Calculated properties

Zn-doped AlPO4 chabazite with a charge-compensating proton / PBE-D4 / binding of NH3: 155 kJ/mol / binding of H2O: 88.6 kJ/mol / binding of PH3: 96.0 kJ/mol / largest sphere that passes: 3.4 Å